Simulation summary

* Mg14ZrNi (P-6m2), neutral Mg vacancy (next to 10 Mg and 2 Zr), 32-atom cell, from the pure elements: HSE (remark: doubtful: it includes the strain energy of another functional's geometry) energy of formation 1.3 eV